First-principles data

- Cs2PdBr4 (I4/mmm): DFT-r2SCAN net moment 0.00 μB/atom
- Rb2GaB5O10·4H2O (C2221): DD-r2SCANH with spin-orbit coupling excess of the least direct gap over the band gap by DD-r2SCANH 0.00 eV
- B2O3 (Cm): r2SCAN+rVV10 energy of formation -2.53 eV/atom; vs experimental value: B2O3 (phase not stated): formation enthalpy -302 kcal/mol (298 K, crystalline)
- 4H-PbI2: optB86b-vdW energy of formation -0.63 eV/atom; vs experimental value: PbI2 (trigonal, P-3m1): formation enthalpy -175.5 kJ/mol (298 K)
- ZrRhSi (Pnma), element: H: DFT-r2SCAN mean binding energy of H in the voids 0.10 eV per atom, swelling on filling with H 2.6 %, energy above rivals once filled with H 1 meV per atom, size of the change of volume for each H atom added 1.2 Å³, mean binding energy of the H that fills it 0.10 eV
- orthorhombic Zr2OsB6 (Pbam), treated as non-magnetic: DFT-r2SCAN energy of formation -0.75 eV/atom
- orthorhombic GeH4 (Immm): r2SCAN+D4 energy of formation 0.41 eV/atom
- tetragonal U2Cu2As3O (P4/nmm): r2SCAN+rVV10 largest atomic moment 2.26 μB, magnetisation 0.40 T, size of the spin polarisation at Fermi level 86 %, lead of parallel spins over the best other order 6 meV per magnetic atom
- tetragonal Tl2Sr2CoO7 (P-421m): DFT-r2SCAN energy of formation -1.57 eV/atom
- hexagonal Mg2Ni12P7 (P-6): DFT-r2SCAN volume 11.8 Å³/atom
- ThHfON2 (Pnma): DFT-r2SCAN volume 13.8 Å³/atom
- tetragonal Tl2MgSnS4 (I-42m): DFT-r2SCAN energy of formation -0.78 eV/atom
- monoclinic TeI2 (C2/m): r2SCAN+rVV10 energy of formation -0.04 eV/atom
- orthorhombic Mn5VN4 (Cmmm): DFT-r2SCAN net moment 0.17 μB/atom
- stannite Cu2ZnGeS4 (I-42m): DFT-HSE06 calculated band gap 1.68 eV; vs experimental value: band gap 2.25 eV (stannite, 300 K, direct)
- hexagonal Sr2NbMoO6 (P63/mmc): r2SCAN+rVV10 calculated least direct gap 0.20 eV